1. CdPbAsP (Cc), (010) surface, 4.3 Å film: DFT (PBEsol) surface energy 0.45 J/m²
2. In₂PSb (P-1), tellurium substituting for phosphorus (TeP) (6-fold site), substitution level 1/9: OFR2 (remark: doubtful: it includes the strain energy of another functional's geometry) substitution energy -0.35 eV